Calculated properties

We ran HSE06 on an O-on-F substitution (OF) in BaSr$_3$F$_8$ (Pm-3m, cubic) and found that its transition level above valence band (+2/+1) is 0.67 eV, its transition level below conduction band (+2/+1) is 7.96 eV, its transition level above valence band (+1/0) is 1.79 eV, its transition level below conduction band (+1/0) is 6.83 eV, its transition level above valence band (0/-1) is 4.46 eV and its transition level below conduction band (0/-1) is 4.17 eV.

We ran r2SCAN+rVV10 on a hole trapped by its own lattice distortion in Te$_2$SO$_7$ (Pmn2$_1$, orthorhombic) (remark: The perfect crystal gains by a distortion that a defect or a carrier set off in another calculation, so it is probably unstable at 0 K, and these numbers are for the undistorted form) and found that its trapping energy is 0.44 eV, its level above valence band is 1.58 eV and its distortion energy is 1.14 eV.

We ran r2SCAN+rVV10 with HSE06 band edges on Cl on S's site in stibnite Sb2S3 (Pnma) (site 4c at 0.38 0.25 0.56) and found that its zero phonon line (hole capture at charge -1) is 1.08 eV, its relaxation energy (hole capture at charge -1) is 0.71 eV, its mean phonon energy (hole capture at charge -1) is 12 meV, its lower bound on the Huang Rhys factor (hole capture at charge -1) is 61.7 and its classical barrier to nonradiative capture (hole capture at charge -1) is 0.05 eV.

We ran r2SCAN on the (001) surface of Ba3Y2O6 (I4/mmm) (ending in O over Ba) and found that its outer atoms move out from slab middle (O) is 0.01 Å.

We ran r2SCAN on dilute-limit Ta incorporation in Ni$_3$Sn$_4$ (C2/m, monoclinic) (remark: it replaces Sn; with a chemical potential of 0.0 eV for the replaced atom) and found that its heat of solution from its element is 0.82 eV.

We ran r2SCAN on Ca$_2$Ga$_2$O$_5$(010) surface (Ima2, orthorhombic) (half a plane of O termination above O, from the bulk band edges) and found that its ionization potential is 6.7 eV.

When rhombohedral ThH2Br2 (#166) is calculated with r2SCAN+rVV10, the exfoliation energy is 9.6 meV/Å², the exfoliation energy is 25 meV/atom and the exfoliation energy from a better stacking is 14.8 meV/Å².

When a Li-on-Sr substitution (LiSr) in Sr-hardystonite (Sr$_2$ZnSi$_2$O$_7$) (Δμ at the growth limit of lowest defect ΔH$_f$) is calculated with r2SCAN with HSE06 band edges (remark: further charges may be stable), the formation energy with Fermi level in mid gap is 0.63 eV.